Simulation summary

A neutral Mo vacancy (site 1 of 2) in NbMo2ReS8 (space group Pmm2, orthorhombic) (24 atoms per supercell) was studied in rVV10, where its N(E) within ~0.4 eV of EF equals 0.640 states/eV per atom. Within PET-OMAD-S+D3(BJ) (machine-learned potential), BeCd4Se4S (space group I-4) is found to have an elastic Debye temperature θD of 216.7 K. Within HSE06, a (1 1 0)-oriented AgBSe2 surface (space group I-42d, tetragonal) (thickness t = 10.0 Å) is found to have a computed Eg^dir of 2.562 eV. Ga-site Si (next to 1 Fe and 10 Ga) in MnFeGa12 (space group Amm2, orthorhombic) (sublattice concentration 1/24) was studied in HSE06 (remark: doubtful: it includes the strain energy of another functional's geometry), where its substitution energy E_sub equals 0.67 eV. Within HSE06, Al-site Pb in Ca3Al3Si2NbO14 (space group P321, trigonal) (sublattice concentration 1/6) is found to have a cell parameter a of 8.172 Å, a lattice parameter c of 4.997 Å, a mean distance between the dopant and its 4 nearest neighbours of 2.177 Å and a relative change in volume per atom of 5.419 %. Within HSE06, a neutral Ga-on-B antisite defect in Ga4BAs5 (space group I-4, tetragonal) (pure-element reservoirs, 40-atom supercell) (remark: doubtful: it includes the strain energy of another functional's geometry) is found to have a formation energy of -0.83 eV. Within PBEsol+DMFT, Cr-site Fe in A15 Cr3Rh (space group Pm-3n, cubic) (sublattice concentration 1/24) is found to have a max. long-lived d moment (PM state) of 0.824 μB and a largest instantaneous d-shell magnetic moment of 2.139 μB. Within LDA, a (0 1 0)-oriented Pb4SnSTe4 surface (space group Cm, monoclinic) (thickness t = 9.1 Å) (remark: doubtful: it includes the strain energy of another functional's geometry) is found to have a surface energy per unit area of 0.37 J m⁻².